Calculated properties

With r2SCAN+rVV10, we obtain for body-centered cubic Mo(100) on an orthorhombic LiC(101) substrate (remark: this method failed a lab check: work of separation) a work of separation of 2.30 J/m².
Calculations on amorphous SiO2/largely crystalline HfO2 with an oxide layer of 50% Be and 50% Nb with r2SCAN with HSE06's opening (remark: a learned potential made the glass) yield a calculated slab gap of 4.375 eV.